Simulation summary

## CuS (P42/mmc)
DFT-PBEsol results
DOS within ~0.4 eV of EF: 0.384 states/eV per atom

## SnGeSiN4 (Pm), Bi substitutional on Ge (site 2 of 2), 1 in 4
PBE+D3(BJ) results
remark: doubtful: the moment doesn't fit the electron count, so bands are partly filled on this k-mesh
calculated maximum bandgap in the neighbourhood of the Fermi energy: 0.433 eV
calculated energy gap between occupied and unoccupied states: 0.000 eV

## CuAg (R-3m), (11-20) surface plane, 5.5 Å film
DFT (r2SCAN) results
⟨dNN⟩: 2.563 Å
z_max − z_min of the slab's atomic positions: 4.245 Å
shortest interatomic distance: 2.516 Å

## SrCsBr3 (Pnma)
DFT-PBEsol results
V/N: 40 Å³ per atom